vdW-DF2 predicts that CH4/(2×2)-O/Pt(111) with a quarter monolayer of fcc-site O (undissociated, 0.94 molecules/nm²) (remark: not checked against measurements) has an electronic adsorption energy ΔE_ads, exothermic negative of -0.18 eV.
HSE06 on r²SCAN geometries predicts that a Ga atom (bonded to 5 O; to 4 O without the defect; 3.49 Å from the defect) at interstitial H (charge -1; as a hydroxyl; nearest metals Zn at 2.6 Å, Zn at 2.7 Å, In at 3.0 Å, Ga at 3.5 Å and In at 3.8 Å) in low-density amorphous InGaZnO4 (4.75 g/cm³) (remark: such values missed their lab check; a learned potential made the glass; the structure isn't a minimum in HSE06; metals trap two of the electrons, and in HSE06 such forms are almost never as stable as charge +1; includes a lasting rearrangement of the glass) has a NQCC C_Q for Ga-71 of -20.3 MHz.
PBE0-D3(BJ)//ωB97X-D3(BJ) predicts that the product complex of the gas-phase silylation Sc(Me-amd)Cp2 + Si2H6 → Sc(SiH3)Cp2 + SiH3N(C(CH3)(NCH3))(CH3) (singlet; Me-amd: N,N'-dimethylacetamidinate) (remark: not checked against measurements) has a H_rel (298 K, separated reactants as zero) of 55.3 kJ mol⁻¹.
r²SCAN on r²SCAN+rVV10 geometries gives the reaction Ga-O + NH3 → Ga-NH2 + H-O of one molecule with one Ga-O bond in amorphous Ga2O3 (at one 1.79 Å bond picked for a low transition state and for a low product, with the attacked Ga bonded to 4 O, and the leaving O to 2 Ga at an angle of 103° to the bond) (remark: the same calculation in r2SCAN+rVV10 missed its lab check on reaction energies; a learned potential made the glass; other bonds change too; the search is unsure in glasses with a metal; the attacked bond doesn't fully break; includes a lasting rearrangement of the glass) an E(product) − E(empty glass) − E(free molecule) of -0.83 eV.
G₀W₀@r²SCAN + r²SCAN relaxation energies predicts that Ce on Al's site in CuAu-ordered GaAlAs2 (P-4m2) (an ordered alloy) (remark: less sure for a partly filled d or f shell; a doubtful quasiparticle; not converged with the cell's size; not checked against measurements) has a (+/0) thermodynamic transition level above the valence band edge of 0.46 eV.
PBEsol on HSE06 geometries predicts that S replacing O in B1 MgO (charge +1, spin 1/2, about D2h symmetry, nucleus: O with 6 Mg at 2.08 to 2.11 Å, 5.93 Å from the atom with the most spin, mean of 2 alike) has an isotropic ¹⁷O hyperfine constant A_iso of -0.62 MHz, an anisotropic ¹⁷O hyperfine coupling constant b (A∥ = a + 2b) of -2.56 MHz, an oxygen-17 quadrupole coupling constant (QCC) of -0.39 MHz and a N↑ − N↓ in the atom's Voronoi cell of 0.016 electrons.
ωB97M-V//ωB97X-D3(BJ) predicts that the reactant complex of the gas-phase insertion Si(CH3)3(N(CH3)2) + GeH2 → CH3GeH2Si(CH3)2N(CH3)CH3 (S = 0) (remark: not checked against measurements) has a H_rel (298 K, separated reactants as zero) of -110.7 kJ mol⁻¹.
RPBE predicts that hexagonal WC (P-6m2) (WC structure, uniaxial tensile stress along [0001] superimposed on a constant 4 GPa hydrostatic pressure, stress and strain measured from the pressurized state) (remark: past the first instability in r2SCAN) has a true stress at 30% elongation of 104.4 GPa, a true stress at 32.5% elongation of 102.9 GPa and a true stress at 35% elongation of 100.4 GPa.
r²SCAN gives an O atom (neighbours Ga at 1.85 Å (which has 4 O), Ga at 1.86 Å (4 O), Zn at 2.10 Å (3 O); 3.36 Å from the defect) at an O vacancy (charge 0; the missing O was bonded to 2 Ga and 1 Zn; nearest metals Ga at 1.6 Å, Zn at 1.7 Å, Ga at 2.8 Å, Zn at 3.0 Å and Ga at 3.2 Å) in amorphous Ga-Zn oxide (Ga:Zn = 1:1) (remark: such values missed their lab check; a learned potential made the glass) a ¹⁷O quadrupolar coupling constant C_Q of 5.73 MHz and a ηQ of 0.25.
optB88-vdW//rev-vdW-DF2 predicts that cyclo[CH(O)CH2CH2CHCHCH2CH2CH]* → cod* + O* on Rh(100) (cod: 1,5-cyclooctadiene) (remark: not checked against measurements) has an energy change of the surface reaction, each species adsorbed on its own of -0.40 eV.
r²SCAN gives tetragonal Pt2Si (I4/mmm) ([001] tensile deformation with full transverse and shear relaxation) (remark: past the first instability in r2SCAN) a lateral strain ε_lat normal to the plane containing the load axis and [100] at 32.5% longitudinal tensile strain of -6.0 %, a lateral strain ε_lat normal to the plane containing the load axis and [100] at 35% longitudinal tensile strain of -6.3 %, a lateral strain ε_lat normal to the plane containing the load axis and [100] at 37.5% longitudinal tensile strain of -6.6 %, a lateral strain ε_lat normal to the plane containing the load axis and [100] at 40% longitudinal tensile strain of -6.8 %, a lateral strain ε_lat normal to the plane containing the load axis and [100] at 42.5% longitudinal tensile strain of -7.0 % and a lateral strain ε_lat normal to the plane containing the load axis and [100] at 45% longitudinal tensile strain of -7.2 %.
r²SCAN gives a Zn atom (neighbours O at 1.94, 2.02 and 2.04 Å; nearest metal Zn at 2.61 Å; 2.03 Å from the defect) with the most spin in its sphere at an O vacancy holding one H (charge 0; as H on metal; the missing O was bonded to 1 Ga and 3 Zn; nearest metals Ga at 2.0 Å, Zn at 2.0 Å, Zn at 2.3 Å, Zn at 2.4 Å and Ga at 3.6 Å) in amorphous gallium zinc oxide with an atomic Ga:Zn ratio of 1:2 (remark: a learned potential made the glass; this form is never the stable one in HSE06) a s-orbital spin population in the atom's PAW sphere of 0.084 electrons, a spin-up minus spin-down p occupancy of the atom's PAW sphere of 0.073 electrons and a local d spin magnetization in the PAW sphere of 0.001 electrons.